## orthorhombic W<sub>2</sub>CoAg (Pmm2), at 2 GPa
DFT (r2SCAN) results
longest Ag–neighbour distance in the first coordination sphere: 2.861 angstrom
relative change in volume ΔV/V<sub>0</sub>: -0.800 %

## monoclinic AgCuSe<sub>6</sub> (C2/m), -1% biaxial strain in the (100) plane
r2SCAN+rVV10 results
longest Ag–neighbour distance in the first coordination sphere: 2.636 angstrom
relative change in the (100) interplanar spacing: 1.151 %

## orthorhombic AgTiSnS<sub>4</sub> (Imma), -2% uniaxial strain along [001]
DFT (r2SCAN) results
longest Ag–neighbour distance in the first coordination sphere: 2.519 angstrom
⟨ε<sub>⊥</sub>⟩: 0.827 %

## monoclinic Pt<sub>2</sub>NiAgCo<sub>8</sub> (P2/m), -1% uniaxial strain along [010]
DFT (PBEsol) results
longest Ag–neighbour distance in the first coordination sphere: 2.735 angstrom
⟨ε<sub>⊥</sub>⟩: 0.424 %

## orthorhombic Nb<sub>5</sub>Ag (Cmmm), -0.8% uniaxial strain along [001]
DFT (r2SCAN) results
longest Ag–neighbour distance in the first coordination sphere: 3.344 angstrom
⟨ε<sub>⊥</sub>⟩: 0.285 %